First-principles data

Zr3GaC2 (P63/mmc), Zn at infinite dilution by r²SCAN -> E_sol(Zn) 0.18 eV, solution energy of Zn at the solubility limit 0.43 eV, change in supercell volume due to one Zn atom 0.3 Å3
CdInPSe (R3m), indium-site chromium by the study of a defect (r2SCAN+rVV10, against HSE06's band edges) -> defect formation energy for a midgap Fermi level, minimized over the allowed atomic chemical potentials 1.77 eV
Hg8Cd7TiTe8S8 (P1) by HSE -> theoretical band gap E_g 0.31 eV
RbCrF6 (R-3) by r2SCAN+U -> ΔH_f -2.62 eV atom⁻¹
LuAl3C3 (P63/mmc) by r²SCAN -> ΔH_f -0.47 eV atom⁻¹
ScZrN2 (P4/mmm), (110) surface plane by r²SCAN -> adsorption energy of CO calculated with the r²SCAN functional -0.65 eV
Co3Ga2 (R-3m) by r²SCAN -> volume 13.0 Å³ per atom
Ta6W (R-3), (14-50) surface plane by GGA-PBEsol -> E_surf 2.73 J/m2
Y2Zr2N3 (R-3m) by r²SCAN -> calculated density 6.19 g/cm^3, formation energy with respect to competing phases 97 meV atom⁻¹, atomisation energy per atom 6.47 eV atom⁻¹, DOS at E_F 0.42 per eV per atom
L12 Pt3Al, (111) surface plane by BEEF-vdW, on RPBE's structures -> BEEF-vdW-computed energy of adsorption for CO -1.61 eV
double perovskite barium nickel tungstate by r2SCAN+U+rVV10 -> maximum magnetic moment on an individual atom 1.73 μ_B, spontaneous magnetization 0.00 T, energetic preference for ferromagnetism over the lowest-lying alternative ordering -12 meV per magnetic atom; vs measured: ordered moment 2.3 μB (perovskite, for Ni, neutron diffraction)
Sc5AsS4 (Immm) by r2SCAN+rVV10 (remark: 100% if the elements aren't told apart) -> Wulff area ratio A_{hkl}/A_total for the dominant form 67 %